Computed values

Q: What does optB86b-vdW give for lanthanum aluminum platinum germanide (La2AlPtGe2) (Pc, monoclinic) (remark: doubtful: it includes the strain energy of another functional's geometry)?
A: The ΔE_mix vs. I41md LaAlGe and I41md LaPtGe is 19.70 meV/atom.